Formula  Symmetry  System  Functional  Result
Tb6Ni2Sn  Immm  -  r²SCAN  elongation of the Wulff polyhedron 1.11; equilibrium morphology flatness 1; percentage of total facet area from the dominant form in the equilibrium morphology 29 %; area-weighted mean surface energy from the Wulff construction 1.08 J/m2; ECS sphericity 0.96
BiPbKF6  Imm2  -  r²SCAN  ρ 6.26 g/cc; energy relative to the most stable decomposition products 14 meV/atom
half-Heusler MgCuBi  F-43m  (331) surface  r²SCAN  specific surface energy 0.75 J/m2
Tl3SeBr  Cmc21  -  r²SCAN  ρ 7.18 g/cc; energy relative to the most stable decomposition products 73 meV/atom; cohesive energy per atom 2.62 eV atom⁻¹
Bi3ThLa2  I4/mmm  (110) surface plane  r2SCAN+rVV10  specific surface energy 0.69 J/m2
Al3BO6  Pmn21  -  r²SCAN  ρ 3.73 g/cc; energy relative to the most stable decomposition products 62 meV/atom; cohesive energy per atom 6.48 eV atom⁻¹
GaCuCl4  C2221  -  r²SCAN  ρ 2.99 g/cc; energy relative to the most stable decomposition products 10 meV/atom; cohesive energy per atom 3.07 eV atom⁻¹
Cu4LaSr2  R-3m  -  r²SCAN  heat of formation -0.12 eV atom⁻¹
Pd2Pt7Sb2Te6  Cm  -  r2SCAN+rVV10  ρ 11.39 g/cc; energy relative to the most stable decomposition products 52 meV/atom; cohesive energy per atom 4.60 eV atom⁻¹; density of states at the Fermi level 0.41 per eV per atom
ZnIn2Te2O10  P42/mnm  -  HSE06+D3  calculated E_g 2.65 eV
PdCaH  P4/mmm  -  r²SCAN  heat of formation -0.63 eV atom⁻¹
Si: silicon with 1 Li and 1 H added, and 1 Si removed, in charge state −2, structure a3d10f  -  -  Ours   (PBEsol)  energy relative to the starting structure -0.50 eV